Relaxed structures from a DFT study of the etch step (*Ge)2(*SiH)Ge• + CF3I(g) → (*Ge)2(*SiH)GeI + CF3(g) (the dangling bond taking I from CF3I) on Si0.5Ge0.5(100)-(2×1), with one H on each dimer atom

They can include metastable forms, forms that only their symmetry keeps from distorting, and reference structures, such as a clean host or a free molecule. Many lattices were held, and may come from another functional. Learned potentials proposed many of the starting structures, and made any amorphous part.

A slab (1 C, 3 F, 28 Ge, 23 H, 1 I and 28 Si atoms, net moment 1 μB), relaxed in r2SCAN+rVV10 with the first 32 atoms held:
84
Lattice="11.0667 0 0 0 11.0667 0 0 0 30" pbc="T T F"
H 3.598 0.842 6.015
H 9.121 0.841 6.005
H 4.704 1.916 6.021
H 10.257 1.954 6.036
H 0.807 3.582 6.037
H 6.372 3.599 6.017
H 1.93 4.685 6.029
H 7.483 4.721 6.046
H 9.133 6.326 6.044
H 3.584 6.371 6
H 4.724 7.489 6.036
H 10.237 7.505 6.044
H 0.831 9.102 6.049
H 6.342 9.119 6.042
H 1.928 10.234 6.017
H 7.467 10.225 6.018
Ge 2.767 0 6.959
Ge 8.3 0 6.959
Si 0 2.767 6.959
Ge 5.533 2.767 6.959
Ge 2.767 5.533 6.959
Si 8.3 5.533 6.959
Si 0 8.3 6.959
Si 5.533 8.3 6.959
Si 1.383 1.383 8.343
Ge 6.917 1.383 8.343
Si 4.15 4.15 8.343
Ge 9.683 4.15 8.343
Si 1.383 6.917 8.343
Si 6.917 6.917 8.343
Ge 4.15 9.683 8.343
Ge 9.683 9.683 8.343
Si 2.724 2.807 9.673
Si 0.054 5.511 9.707
Ge 5.529 5.539 9.727
Ge 2.752 8.28 9.748
Si 8.257 8.299 9.688
Si 5.551 11.047 9.719
Ge -0.001 0.045 9.765
Ge 8.332 2.742 9.793
Ge 4.114 1.383 10.991
Ge 9.668 6.901 10.993
Si 1.371 4.126 11.136
Si 6.933 4.169 11.067
Si 1.397 9.704 11.069
Si 9.717 1.4 11.236
Ge 4.158 6.923 11.236
Ge 6.906 9.662 11.174
Ge 5.525 2.788 12.372
Si 8.271 5.55 12.367
Ge 11.049 8.331 12.379
Si 2.769 11.055 12.371
Si 0.047 2.758 12.581
Ge 2.722 5.493 12.629
Ge 8.348 11.05 12.64
Si 5.536 8.31 12.658
Si 1.458 1.284 13.833
Ge 9.66 4.253 13.847
Ge 6.811 1.413 13.922
Si 6.989 6.846 13.862
Ge 1.283 6.991 13.945
Si 9.779 9.611 13.939
Si 4.08 9.777 13.855
Ge 4.214 4.078 13.973
Si 4.99 0.451 15.137
Ge 7.768 3.329 15.097
Si 6.052 5.095 15.132
Ge 2.262 8.882 15.146
Si 0.505 10.601 15.09
Ge 3.252 2.173 15.171
Si 10.525 6.058 15.163
Ge 8.794 7.787 15.155
H 5.36 0.036 16.52
H 5.756 5.465 16.545
H 0.167 11.027 16.477
H 2.813 2.517 16.61
H 10.872 5.643 16.55
H 8.354 8.152 16.587
H 2.66 8.543 16.601
I 8.467 2.68 17.481
F 9.61 9.933 18.595
C 9.934 11.059 19.211
F 0.18 0.119 19.305
F 9.365 0.06 20.402

A slab (1 C, 3 F, 28 Ge, 23 H, 1 I and 28 Si atoms, net moment 1 μB), relaxed in r2SCAN+rVV10 with the first 32 atoms held:
84
Lattice="11.0667 0 0 0 11.0667 0 0 0 30" pbc="T T F"
H 3.598 0.842 6.015
H 9.121 0.841 6.005
H 4.704 1.916 6.021
H 10.257 1.954 6.036
H 0.807 3.582 6.037
H 6.372 3.599 6.017
H 1.93 4.685 6.029
H 7.483 4.721 6.046
H 9.133 6.326 6.044
H 3.584 6.371 6
H 4.724 7.489 6.036
H 10.237 7.505 6.044
H 0.831 9.102 6.049
H 6.342 9.119 6.042
H 1.928 10.234 6.017
H 7.467 10.225 6.018
Ge 2.767 0 6.959
Ge 8.3 0 6.959
Si 0 2.767 6.959
Ge 5.533 2.767 6.959
Ge 2.767 5.533 6.959
Si 8.3 5.533 6.959
Si 0 8.3 6.959
Si 5.533 8.3 6.959
Si 1.383 1.383 8.343
Ge 6.917 1.383 8.343
Si 4.15 4.15 8.343
Ge 9.683 4.15 8.343
Si 1.383 6.917 8.343
Si 6.917 6.917 8.343
Ge 4.15 9.683 8.343
Ge 9.683 9.683 8.343
Si 2.724 2.807 9.673
Si 0.055 5.51 9.707
Ge 5.528 5.539 9.727
Ge 2.753 8.28 9.749
Si 8.257 8.299 9.688
Si 5.55 11.047 9.721
Ge 0 0.044 9.765
Ge 8.333 2.742 9.793
Ge 4.112 1.382 10.995
Ge 9.669 6.903 10.993
Si 1.371 4.124 11.138
Si 6.933 4.17 11.065
Si 1.397 9.704 11.07
Si 9.718 1.398 11.236
Ge 4.159 6.922 11.237
Ge 6.905 9.66 11.175
Ge 5.525 2.789 12.372
Si 8.269 5.555 12.365
Ge 11.052 8.329 12.381
Si 2.766 11.055 12.376
Si 0.048 2.755 12.582
Ge 2.724 5.491 12.631
Ge 8.349 11.048 12.64
Si 5.534 8.31 12.66
Si 1.456 1.283 13.843
Ge 9.656 4.253 13.838
Ge 6.81 1.41 13.92
Si 6.989 6.847 13.866
Ge 1.284 6.986 13.947
Si 9.782 9.609 13.939
Si 4.078 9.776 13.858
Ge 4.214 4.075 13.977
Si 4.988 0.451 15.139
Ge 7.768 3.326 15.09
Si 6.053 5.094 15.136
Si 0.504 10.596 15.099
Ge 3.251 2.174 15.18
Si 10.524 6.05 15.163
Ge 8.797 7.784 15.153
Ge 2.262 8.878 15.15
H 5.363 0.036 16.521
H 0.164 11.006 16.49
H 2.818 2.52 16.621
H 5.76 5.462 16.55
H 10.866 5.63 16.551
H 8.365 8.154 16.588
H 2.664 8.539 16.603
I 8.546 2.659 17.449
F 0.713 1.412 18.973
C 10.554 1.205 19.424
F 10.252 10.985 19.399
F 10.406 1.704 20.639

A slab (1 C, 3 F, 28 Ge, 23 H, 1 I and 28 Si atoms, net moment 1 μB), relaxed in r2SCAN+rVV10 with the first 32 atoms held:
84
Lattice="11.0667 0 0 0 11.0667 0 0 0 30" pbc="T T F"
H 3.598 0.842 6.015
H 9.121 0.841 6.005
H 4.704 1.916 6.021
H 10.257 1.954 6.036
H 0.807 3.582 6.037
H 6.372 3.599 6.016
H 1.93 4.685 6.029
H 7.483 4.721 6.046
H 9.133 6.326 6.044
H 3.584 6.371 6
H 4.724 7.489 6.036
H 10.237 7.505 6.044
H 0.831 9.102 6.049
H 6.342 9.119 6.042
H 1.928 10.234 6.016
H 7.467 10.225 6.018
Ge 2.767 0 6.959
Ge 8.3 0 6.959
Si 0 2.767 6.959
Ge 5.533 2.767 6.959
Ge 2.767 5.533 6.959
Si 8.3 5.533 6.959
Si 0 8.3 6.959
Si 5.533 8.3 6.959
Si 1.383 1.383 8.343
Ge 6.917 1.383 8.343
Si 4.15 4.15 8.343
Ge 9.683 4.15 8.343
Si 1.383 6.917 8.343
Si 6.917 6.917 8.343
Ge 4.15 9.683 8.343
Ge 9.683 9.683 8.343
Si 2.725 2.807 9.673
Si 0.055 5.51 9.706
Ge 5.53 5.537 9.729
Ge 2.753 8.28 9.748
Si 8.258 8.298 9.689
Si 5.551 11.046 9.719
Ge 0 0.044 9.765
Ge 8.334 2.741 9.793
Ge 4.113 1.381 10.992
Ge 9.669 6.9 10.993
Si 1.369 4.123 11.136
Si 6.935 4.167 11.068
Si 1.397 9.703 11.07
Si 9.719 1.398 11.237
Ge 4.159 6.921 11.236
Ge 6.906 9.661 11.173
Ge 5.527 2.785 12.372
Si 8.273 5.549 12.369
Ge 11.052 8.326 12.38
Si 2.767 11.054 12.373
Si 0.047 2.755 12.584
Ge 2.722 5.489 12.626
Ge 8.35 11.047 12.64
Si 5.536 8.31 12.656
Si 1.459 1.282 13.839
Ge 6.811 1.407 13.924
Ge 9.658 4.25 13.85
Si 6.988 6.847 13.861
Ge 1.284 6.984 13.947
Si 9.782 9.606 13.938
Si 4.08 9.775 13.855
Ge 4.212 4.074 13.969
Si 4.988 0.448 15.138
Ge 7.76 3.329 15.097
Si 6.047 5.095 15.124
Ge 2.265 8.875 15.146
Si 0.507 10.594 15.093
Ge 3.253 2.173 15.175
Si 10.525 6.052 15.168
Ge 8.796 7.782 15.153
H 5.361 0.034 16.521
H 5.747 5.468 16.536
H 0.167 11.006 16.485
H 2.822 2.52 16.617
H 10.863 5.636 16.559
H 8.36 8.151 16.587
H 2.669 8.534 16.597
I 8.437 2.73 17.511
C 9.019 2.171 20.438
F 10.332 2.135 20.586
F 8.472 1.01 20.755
F 8.488 3.154 21.141

A slab (1 C, 3 F, 28 Ge, 23 H, 1 I and 28 Si atoms, net moment 1 μB), relaxed in r2SCAN+rVV10 with the first 32 atoms held:
84
Lattice="11.0667 0 0 0 11.0667 0 0 0 30" pbc="T T F"
H 3.598 0.842 6.015
H 9.121 0.841 6.005
H 4.704 1.916 6.021
H 10.257 1.954 6.036
H 0.807 3.582 6.037
H 6.372 3.599 6.017
H 1.93 4.685 6.029
H 7.483 4.721 6.046
H 9.133 6.326 6.044
H 3.584 6.371 6
H 4.724 7.489 6.036
H 10.237 7.505 6.044
H 0.831 9.102 6.049
H 6.342 9.119 6.042
H 1.928 10.234 6.017
H 7.467 10.225 6.018
Ge 2.767 0 6.959
Ge 8.3 0 6.959
Si 0 2.767 6.959
Ge 5.533 2.767 6.959
Ge 2.767 5.533 6.959
Si 8.3 5.533 6.959
Si 0 8.3 6.959
Si 5.533 8.3 6.959
Si 1.383 1.383 8.343
Ge 6.917 1.383 8.343
Si 4.15 4.15 8.343
Ge 9.683 4.15 8.343
Si 1.383 6.917 8.343
Si 6.917 6.917 8.343
Ge 4.15 9.683 8.343
Ge 9.683 9.683 8.343
Si 2.723 2.808 9.672
Si 0.053 5.511 9.706
Ge 5.533 5.535 9.727
Ge 2.753 8.28 9.747
Si 8.258 8.299 9.689
Si 5.551 11.048 9.718
Ge 11.066 0.045 9.765
Ge 8.334 2.74 9.794
Ge 4.113 1.382 10.989
Ge 9.667 6.898 10.994
Si 1.365 4.121 11.133
Si 6.937 4.167 11.069
Si 1.395 9.703 11.067
Si 9.719 1.398 11.239
Ge 4.161 6.921 11.23
Ge 6.91 9.667 11.172
Ge 5.526 2.789 12.372
Si 8.272 5.545 12.373
Ge 11.049 8.328 12.376
Si 2.767 11.055 12.367
Si 0.044 2.758 12.587
Ge 2.719 5.488 12.615
Si 5.543 8.31 12.645
Ge 8.348 11.056 12.648
Si 1.461 1.281 13.838
Si 4.088 9.772 13.838
Ge 6.828 1.435 13.932
Ge 9.637 4.228 13.862
Si 6.985 6.849 13.855
Ge 1.284 6.979 13.933
Si 9.784 9.61 13.94
Ge 4.21 4.084 13.961
Si 4.995 0.452 15.111
Si 6.046 5.098 15.116
Si 10.525 6.044 15.149
Ge 8.798 7.779 15.143
Ge 2.282 8.86 15.124
Si 0.531 10.574 15.082
Ge 3.258 2.177 15.164
Ge 7.757 3.333 15.163
H 5.363 0.03 16.498
H 5.705 5.507 16.509
H 10.865 5.642 16.545
H 0.233 10.95 16.492
H 2.831 2.508 16.612
H 8.366 8.144 16.582
H 2.682 8.525 16.58
F 10.572 2.454 16.92
I 8.394 0.7 17.757
C 10.011 2.102 18.079
F 9.554 3.2 18.674
F 10.949 1.557 18.849

A slab (1 C, 3 F, 28 Ge, 23 H, 1 I and 28 Si atoms, net moment 1 μB), relaxed in r2SCAN+rVV10 with the first 32 atoms held:
84
Lattice="11.0667 0 0 0 11.0667 0 0 0 30" pbc="T T F"
H 3.598 0.842 6.015
H 9.121 0.841 6.005
H 4.704 1.916 6.021
H 10.257 1.954 6.036
H 0.807 3.582 6.037
H 6.372 3.599 6.016
H 1.93 4.685 6.029
H 7.483 4.721 6.046
H 9.133 6.326 6.044
H 3.584 6.371 6
H 4.724 7.489 6.036
H 10.237 7.505 6.044
H 0.831 9.102 6.049
H 6.342 9.119 6.042
H 1.928 10.234 6.016
H 7.467 10.225 6.018
Ge 2.767 0 6.959
Ge 8.3 0 6.959
Si 0 2.767 6.959
Ge 5.533 2.767 6.959
Ge 2.767 5.533 6.959
Si 8.3 5.533 6.959
Si 0 8.3 6.959
Si 5.533 8.3 6.959
Si 1.383 1.383 8.343
Ge 6.917 1.383 8.343
Si 4.15 4.15 8.343
Ge 9.683 4.15 8.343
Si 1.383 6.917 8.343
Si 6.917 6.917 8.343
Ge 4.15 9.683 8.343
Ge 9.683 9.683 8.343
Si 2.724 2.808 9.673
Si 0.054 5.51 9.706
Ge 5.529 5.538 9.728
Ge 2.752 8.28 9.748
Si 8.257 8.298 9.689
Si 5.551 11.046 9.719
Ge -0.001 0.045 9.765
Ge 8.332 2.742 9.793
Ge 4.111 1.379 10.991
Ge 9.668 6.901 10.993
Si 1.37 4.124 11.136
Si 6.933 4.168 11.067
Si 1.395 9.703 11.068
Si 9.718 1.399 11.236
Ge 4.159 6.922 11.235
Ge 6.905 9.66 11.174
Ge 5.525 2.785 12.37
Si 8.271 5.55 12.368
Ge 11.051 8.328 12.379
Si 2.765 11.053 12.372
Si 0.047 2.756 12.582
Ge 2.722 5.491 12.626
Ge 8.349 11.047 12.639
Si 5.535 8.309 12.657
Si 1.457 1.282 13.838
Ge 9.657 4.249 13.847
Ge 6.81 1.408 13.92
Si 6.988 6.847 13.863
Ge 1.284 6.986 13.945
Si 9.782 9.608 13.939
Si 4.078 9.775 13.853
Ge 4.212 4.075 13.969
Si 4.986 0.449 15.134
Ge 7.759 3.328 15.093
Si 6.048 5.094 15.127
Ge 2.263 8.877 15.147
Si 0.505 10.597 15.096
Ge 3.251 2.174 15.173
Si 10.525 6.051 15.164
Ge 8.797 7.782 15.152
H 5.356 0.03 16.515
H 5.755 5.457 16.543
H 0.164 11.013 16.486
H 2.819 2.522 16.613
H 10.867 5.637 16.553
H 8.363 8.148 16.588
H 2.67 8.533 16.597
I 8.436 2.728 17.506
C 9.038 2.163 20.442
F 10.346 2.278 20.59
F 8.636 0.934 20.716
F 8.397 3.049 21.181

A slab (28 Ge, 23 H, 1 I and 28 Si atoms), relaxed in r2SCAN+rVV10 with the first 32 atoms held:
80
Lattice="11.0667 0 0 0 11.0667 0 0 0 30" pbc="T T F"
H 3.598 0.842 6.015
H 9.121 0.841 6.005
H 4.704 1.916 6.021
H 10.257 1.954 6.036
H 0.807 3.582 6.037
H 6.372 3.599 6.017
H 1.93 4.685 6.029
H 7.483 4.721 6.046
H 9.133 6.326 6.044
H 3.584 6.371 6
H 4.724 7.489 6.036
H 10.237 7.505 6.044
H 0.831 9.102 6.049
H 6.342 9.119 6.042
H 1.928 10.234 6.017
H 7.467 10.225 6.018
Ge 2.767 0 6.959
Ge 8.3 0 6.959
Si 0 2.767 6.959
Ge 5.533 2.767 6.959
Ge 2.767 5.533 6.959
Si 8.3 5.533 6.959
Si 0 8.3 6.959
Si 5.533 8.3 6.959
Si 1.383 1.383 8.343
Ge 6.917 1.383 8.343
Si 4.15 4.15 8.343
Ge 9.683 4.15 8.343
Si 1.383 6.917 8.343
Si 6.917 6.917 8.343
Ge 4.15 9.683 8.343
Ge 9.683 9.683 8.343
Si 2.724 2.807 9.672
Si 0.054 5.511 9.706
Ge 5.532 5.536 9.727
Ge 2.753 8.279 9.747
Si 8.258 8.299 9.688
Si 5.55 11.046 9.719
Ge -0.001 0.045 9.765
Ge 8.332 2.742 9.793
Ge 4.113 1.382 10.991
Ge 9.667 6.9 10.993
Si 1.369 4.123 11.135
Si 6.935 4.167 11.069
Si 1.397 9.703 11.067
Si 9.717 1.399 11.237
Ge 4.161 6.921 11.233
Ge 6.906 9.661 11.173
Ge 5.528 2.783 12.372
Si 8.273 5.548 12.368
Ge 11.051 8.328 12.376
Si 2.766 11.055 12.37
Si 0.046 2.757 12.583
Ge 2.722 5.491 12.624
Ge 8.347 11.049 12.64
Si 5.535 8.31 12.655
Si 1.458 1.283 13.837
Ge 6.814 1.411 13.926
Ge 9.654 4.246 13.85
Si 6.988 6.845 13.859
Ge 1.283 6.986 13.942
Si 9.782 9.608 13.935
Si 4.079 9.777 13.851
Ge 4.215 4.078 13.966
Si 4.989 0.45 15.134
Ge 7.765 3.325 15.109
Si 6.052 5.092 15.126
Ge 8.796 7.782 15.148
Ge 2.262 8.878 15.142
Si 0.504 10.598 15.094
Ge 3.255 2.176 15.169
Si 10.525 6.051 15.161
H 5.357 0.033 16.517
H 5.747 5.468 16.536
H 0.163 11.012 16.485
H 2.822 2.521 16.61
H 10.868 5.638 16.551
H 8.36 8.152 16.582
H 2.669 8.533 16.591
I 8.451 2.723 17.501
